Calculated properties

PBE+D3(BJ) predicts that InBPSb (Pmm2, No. 25) has an average DOS within approximately ±0.2 eV of the Fermi level of 0.447 states/eV per atom and an average electron speed at the Fermi level of 6.682 10⁵ m/s.
DFT-PBEsol predicts that YScIn₂O₆ (R3, No. 146) has a crystallographic density D_x of 5.941 g/cm^3, an avg. NN distance r_NN of 2.112 Å, a lattice parameter a of 5.505 Å, a cell parameter along the c axis of 14.68 Å and a mean In-site bond distance (CN = 6) of 2.203 Å.
DFT-PBE predicts that Fe₂CoPt₅Ni₂ (P4mm, No. 99) ((100)-plane biaxial strain: -1%) has a net magnetic moment μ of 1.07 μ_B/atom.
PET-OMat-S (machine-learned potential) predicts that RuWCN (P6̄m2, No. 187) has a formation energy of 0.31 eV/atom.